Q: What does DFT-r2SCAN give for CuScTiS4 (space group Imma)?
A: The 11 component of the elastic stiffness tensor in Voigt notation is 149 GPa, the 12 component of the elastic stiffness tensor in Voigt notation is 53.3 GPa, the 13 component of the elastic stiffness tensor in Voigt notation is 65.6 GPa, the 22 component of the elastic stiffness tensor in Voigt notation is 142 GPa, the 23 component of the elastic stiffness tensor in Voigt notation is 72.6 GPa and the 33 component of the elastic stiffness tensor in Voigt notation is 131 GPa.

Task: estimate the DFT-HSE06 result for CsHgCl3 (space group P3_2).
Answer: calculated min. direct gap 2.44 eV, calculated band-gap energy (incl. SOC) 2.14 eV and calculated min. direct gap (incl. SOC) 2.41 eV

Q: What does r2SCAN+rVV10 give for La2Y2CBi2 (space group I4/mmm) (remark: metallic, and in good metals electrons carry most of the heat)?
A: The B/G ratio is 2.19, the longitudinal acoustic velocity is 3.79 km s⁻¹, the transverse speed of sound is 2.02 km s⁻¹, the average elastic wave velocity v_m is 2.25 km s⁻¹, the T_Debye is 220 K and the glass limit of κ_lat is 0.47 W m-1 K-1.

Task: estimate the DFT-r2SCAN result for CaRu2GaC (space group Cmcm).
Answer: magnitude of the Ru quadrupole coupling constant 47.0 MHz, position of the highest-frequency peak in the ruthenium NQR spectrum 13.3 MHz, main component V_zz of the EFG tensor at Ga 6.70 ×10²¹ V/m², electric field gradient asymmetry η at the gallium nucleus 0.12, magnitude of the Ga quadrupole coupling constant 27.7 MHz and position of the highest-frequency peak in the gallium NQR spectrum 13.9 MHz

Task: estimate the DFT-HSE06 result for Sm4Ge3S12 (space group R3c) (remark: 4f levels left out).
Answer: calculated band-gap energy 2.9 eV

Task: estimate the DFT-r2SCAN result for RbAuC2 (space group P4/mmm).
Answer: electron effective mass m_n* (density of states) 1.7 m_e, effective density of states at the conduction band edge at 300 K 5.7e+19 cm⁻³, energy separation to the next conduction band 0.00 eV, effective mass (holes) 0.77 m_e, m_dh* 2.7 m_e and N_V (300 K) 1.1e+20 cm⁻³

Q: What does DFT-r2SCAN give for AuSi (space group C2/m)?
A: The mean Au Bader volume is 23.7 Å3 and the mean Si Bader volume is 14.0 Å3.

Task: estimate the DFT-r2SCAN result for Ac3Ga5SiO14 (space group P3).
Answer: calculated min. direct gap 4.06 eV and calculated band-gap energy (incl. SOC) 4.05 eV

Task: estimate the DFT-r2SCAN result for V2Mn3Ga (space group Cmmm).
Answer: CIELAB lightness 76, CIE a* -1, CIELAB yellow-blue coordinate b* -1 and C* (CIELAB color) 1

Q: What does r2SCAN+rVV10 give for Zn2AlTe4 (space group P-42m)?
A: The K_0 is 38 GPa.

Q: What does DFT-r2SCAN give for LiCa3RuO6 (space group R-3c)?
A: The mean local plus induced spin moment per Ru atom is 2.92 Bohr magnetons.

Q: What does DFT-r2SCAN give for CaZrCo4P4 (space group P4/mmm)?
A: The n(Zr 4d) per atom summed over filled states is 3.2, the barycentre of the filled part of the Zr 4d band referenced to the Fermi energy is -3.23 eV, the n(Co 3d) per atom summed over filled states is 8.0, the barycentre of the filled part of the Co 3d band referenced to the Fermi energy is -2.43 eV, the n(P 3p) per atom summed over filled states is 3.8 and the barycentre of the filled part of the P 3p band referenced to the Fermi energy is -5.37 eV.

Task: estimate the DFT-r2SCAN result for AgNi2Se3 (space group P-3m1).
Answer: (ρλ)_max (worst transport axis) 315 ×10⁻¹⁶ Ω m²

Task: estimate the DFT-r2SCAN result for Ba2PuO5(OH) (space group P1).
Answer: volume per atom 16 Å3/atom

Q: What does DFT-r2SCAN give for ScPd2Cu3 (space group C2/c)?
A: The average net Bader charge per Sc atom is 1.62 e, the average net Bader charge per Pd atom is -0.69 e and the average net Bader charge per Cu atom is -0.08 e.

Q: What does DFT-r2SCAN give for Sr2AgGa4Ge3 (space group P-4m2)?
A: The ρ_calc is 5.96 g/cm³.

Task: estimate the r2SCAN+rVV10 shifted to the HSE06 gap result for CsK2Ag3Bi2 (space group R-3m).
Answer: ordinary refractive index at 589 nm 3.94 and n_c(589 nm) 4.91

Task: estimate the DFT-r2SCAN result for Y3Au2In2 (space group Cmmm).
Answer: average net Bader charge per Y atom 1.57 e, average net Bader charge per Au atom -1.27 e and average net Bader charge per In atom -1.09 e

Task: estimate the DFT-r2SCAN result for Sc3Zn2Ga (space group P-3m1).
Answer: real part of the dielectric function at 633 nm 1.8 and imaginary permittivity ε″ at 633 nm 24

Task: estimate the DFT-r2SCAN result for BaPd2InGe (space group P4/nmm).
Answer: volume per atom 23 Å3/atom

Task: estimate the DFT-r2SCAN result for ScMgGa2 (space group P4/mmm).
Answer: n(Sc 3d) per atom summed over filled states 2.1, barycentre of the filled part of the Sc 3d band referenced to the Fermi energy -1.75 eV, n(Ga 4s) per atom summed over filled states 1.3, barycentre of the filled part of the Ga 4s band referenced to the Fermi energy -6.38 eV, n(Ga 4p) per atom summed over filled states 2.6 and barycentre of the filled part of the Ga 4p band referenced to the Fermi energy -2.81 eV

Q: What does DFT-r2SCAN give for PuPd (space group Pnma)?
A: The unscreened Drude plasma energy is 3.06 eV, the energy of the lowest plasmon mode is 11.70 eV, the localised surface plasmon Q factor (−ε_1/ε_2) for 633 nm light is 0.05, the total solar absorptance of an opaque surface is 44 %, the visible transmittance T_vis at a film thickness of 10 nm is 26 % and the width of the hyperbolic region is 0.00 eV.

Q: What does DFT-r2SCAN give for MgAgCd2 (space group Pmmn)?
A: The width of the hyperbolic region is 0.00 eV and the average interband ε₂ between 800 and 2500 nm is 22.

Task: estimate the r2SCAN+rVV10 result for Sn3O4 (space group P2_1/c).
Answer: effective hole mass parallel to b 1.2 m_e, hole eff. mass (32° from a) 1.7 m_e and hole eff. mass (32° from ab-plane normal) 2.1 m_e

Task: estimate the DFT-r2SCAN result for Ra3CdGe2O8 (space group P-3m1).
Answer: CBM effective mass 0.33 m_e

Task: estimate the DFT-r2SCAN result for SrZn2Ge2 (space group I4/mmm).
Answer: CIELAB lightness 77, CIE a* 4, CIELAB yellow-blue coordinate b* -4 and C* (CIELAB color) 6

Task: estimate the DFT-HSE06 result for KHg2RuCl8 (space group P-1).
Answer: size of the largest magnetic moment inside any ruthenium atomic sphere 0.75 Bohr magnetons

Task: estimate the DFT-r2SCAN result for SrZnIn3 (space group Cmcm).
Answer: (ρλ)_max (worst transport axis) 42.3 ×10⁻¹⁶ Ω m²

Task: estimate the r2SCAN+rVV10 shifted to the HSE06 gap result for CsBa2PaS5 (space group Immm).
Answer: real part of the refractive index for E ∥ a at 589 nm 2.35, real part of the refractive index for E ∥ b at 589 nm 2.30 and n_c(589 nm) 2.41

Q: What does r2SCAN+rVV10 give for Y3In3TiS8 (space group R-3m)?
A: The K_0 is 41 GPa.

Task: estimate the DFT-HSE06 result for BaMgHgF6 (space group Imma).
Answer: calculated min. direct gap 4.77 eV, calculated band-gap energy (incl. SOC) 4.46 eV and calculated min. direct gap (incl. SOC) 4.62 eV

Task: estimate the DFT-r2SCAN result for Zr2Ni2Pd (space group P4/mbm).
Answer: absorption cross section per unit volume of a small sphere in water from 400 to 700 nm 13 μm²/μm³ and absorption cross section per unit volume of a small sphere in water from 700 to 1350 nm 5.4 μm²/μm³